DD-r²SCANH run on YBiSbInO₆ (space group R3), under 2 GPa pressure finished: calculated band gap = 4.73 eV
DD-PBE0 run on KTaF6 (space group R-3), on the lattice of TlTaF6 finished: calculated band gap = 14.04 eV
B1WC run on Ba₃As₂Bi (space group P6̄2m) finished: calculated band gap = 0.77 eV
HSE06 run on NbRh₂Al₃ (space group P4/mmm), (001) plane strained biaxially by -1% finished: calculated band gap = 0.00 eV
DD-r²SCANH run on InGaY₂N₄ (space group R3m), +2.4% strain applied along the [112̄0] axis finished: calculated band gap = 1.86 eV
LDA run on Hf4SnPbAs6 (space group I-42m), on the lattice of Hf4PbGeAs6 finished: calculated band gap = 0.00 eV
DD-RSH-CAM run on ordered AlP₀.₇₅As₀.₂₅ (space group R3m), under 8 GPa pressure finished: calculated band gap = 2.00 eV
HSE06 run on MoPtO₄ (space group I4₁md), lattice parameters set to MnPtO₄ values (remark: doubtful) finished: calculated band gap = 0.73 eV
MS2 run on ScAu₅ (space group P4/mmm) finished: calculated band gap = 0.00 eV
HSE06 run on Cd6Se4TeS (space group Cm), on the lattice of Hg6Se4TeS finished: calculated band gap = 1.16 eV
HSE03 run on AgCuCo₂O₄ (space group P6̄m2), lattice parameters set to AgCuFe₂O₄ values finished: calculated band gap = 1.90 eV
HSE06 run on ScIn₃ (space group Fm3̄m) finished: calculated band gap = 0.00 eV